The reaction O-SiHCl2* + O3 → O-SiCl2(OOOH)* (oxidant's insertion; following O-H* + SiHCl3 → O-SiHCl2* + HCl; the grafted Si is bonded to one O of the surface) on α-cristobalite SiO2(101) with 4.9 single silanols per nm² (1.63 nm² cell) was studied in r2SCAN+rVV10, where its ZPE shift of the forward reaction barrier, from the adsorbed state equals -0.08 eV, its ZPE correction to the apparent activation barrier, measured from the separated reactants equals -0.05 eV, its zero-point energy correction to the adsorption energy before reaction equals 0.03 eV and its zero-point vibrational contribution to the energy of reaction, with the separated reactants as the zero of energy and the product as the final state equals 0.17 eV.